Calculated properties

Calculations on Ga₄AsP₃ [#215] with r2SCAN+D3(BJ) yield an energy of mixing from GaP and GaAs in the F-43m structure of 5.376 meV/atom.